Computed values

| compound | case | theory | remark | oxygen-17 quadrupolar coupling C_Q [MHz] |
|---|---|---|---|---|
| amorphous InGaZnO4 of low density (5.24 g/cm³) | O atom (bonded to 2 In and 1 Ga at 1.81 to 2.12 Å), defect-free, quenched sample 8 | HSE06 on r²SCAN geometries | such values missed their lab check; a learned potential made the glass | 5.72 |